{"formula": "bare Ir(111)", "case": "C atom (bonded to O and 3 C) of intact adsorbed tBuOH, coverage 0.98 per nm²", "xc": "r²SCAN+rVV10", "bond length C-O [Å]": 1.48, "shortest bond length C-C [Å]": 1.51, "longest bond length C-C [Å]": 1.52, "height above the adsorbate-free surface's top heavy atom [Å]": 3.4}
{"formula": "alpha-aluminum(III) oxide", "sg": "R-3c", "case": "defect pair of Al-site Ca and Al-site C, charge -3, C1 symmetry", "xc": "PBEsol at r²SCAN's lattice", "bond length C-O (the shortest at the defect) [Å]": 1.405}
{"formula": "clean diamond(100) in the symmetric-dimer (2×1) structure", "case": "C atom (in C5H7O2; bonded to 2 O and 2 C) of reacted acetylacetone (enol) (split into C5H7O2 (on C) and H (on C)), coverage 0.99 per nm²", "xc": "r²SCAN+rVV10", "remark": "other products may be lower", "bond length C-O [Å]": 1.44, "shortest bond length C-C [Å]": 1.50, "longest bond length C-C [Å]": 1.54, "height above the adsorbate-free surface's top heavy atom [Å]": 2.3}
{"formula": "clean Co(0001)", "case": "C atom (bonded to O and Ru, and to 2 Co of the surface) of intact adsorbed tricarbonyl(1,3-cyclohexadiene)ruthenium, coverage 1.19 per nm²", "xc": "r²SCAN+rVV10", "bond length C-O [Å]": 1.25, "bond length C-Ru [Å]": 1.98, "shortest bond length C-Co (to the surface) [Å]": 1.85, "longest bond length C-Co (to the surface) [Å]": 2.20, "height above the adsorbate-free surface's top heavy atom [Å]": 1.5}